## Ti<sub>2</sub>SiC (P6<sub>3</sub>/mmc, hexagonal)
r²SCAN results
bulk modulus: 174 GPa

## In<sub>2</sub>SnO<sub>5</sub> (Pnma, orthorhombic)
r²SCAN results
bulk modulus: 178 GPa

## half-Heusler YNiSb
r²SCAN+rVV10 results
bulk modulus: 101 GPa

## Zr2ON2 (Ibca)
r²SCAN results
bulk modulus: 216 GPa

## MnPt<sub>5</sub>Sn (P4/mmm, tetragonal)
r²SCAN results
bulk modulus: 193 GPa

## CdIn4As4Se (R3m)
r²SCAN+rVV10 results
bulk modulus: 59 GPa

## Y<sub>3</sub>Pd<sub>2</sub>Au<sub>3</sub> (P4/mmm, tetragonal)
r²SCAN results
bulk modulus: 104 GPa

## HfTi5N6 (C2/m)
r²SCAN results
bulk modulus: 284 GPa